First-principles data

r²SCAN+rVV10 with HSE06 band edges predicts that the tetragonal TaRu(111)/orthorhombic BiGaO₃(001) contact (remark: this method failed a lab check: a barrier's change between two metals on one substrate) has an n-type barrier height of 0.804 eV and a p-type barrier height of 2.14 eV.

r²SCAN+rVV10 with HSE06 band edges predicts that the cubic Co₂MnSi(110)/cubic KH(100) contact, lattice match 2 (remark: this method failed a lab check: a barrier's change between two metals on one substrate) has an n-type barrier height of 2.51 eV and a p-type barrier height of 1.99 eV.

r²SCAN+rVV10 with HSE06 band edges gives the monoclinic CoGe(100)/orthorhombic ZnO₂H₂(001) contact (remark: this method failed a lab check: a barrier's change between two metals on one substrate) an n-type barrier height of 1.88 eV and a p-type barrier height of 3.05 eV.

r²SCAN+rVV10 with HSE06 band edges gives the orthorhombic NbB(111)/orthorhombic Zn₂PN₃(100) contact (remark: this method failed a lab check: a barrier's change between two metals on one substrate) an n-type barrier height of 2.07 eV and a p-type barrier height of 2.14 eV.